Computed values

DFT-r2SCAN run on S diffusion along the coincidence interface of Ir(111) with N-terminated TiN(111), matched at 16:13 surface cells, rotated by 13.9°, TiN strained by 0.8% and 0.8% (remark: this method missed its lab check; an idealized interface) finished: vacancy-mediated migration barrier of substitutional S on Ir sites along [-101], as an S–vacancy pair = 2.21 eV, vacancy-mediated migration barrier of substitutional S on Ir sites along [1-21], as an S–vacancy pair = 2.21 eV, sulfur interstitial or interstitialcy migration barrier in the [-101] direction = 1.36 eV, sulfur interstitial or interstitialcy migration barrier in the [1-21] direction = 1.36 eV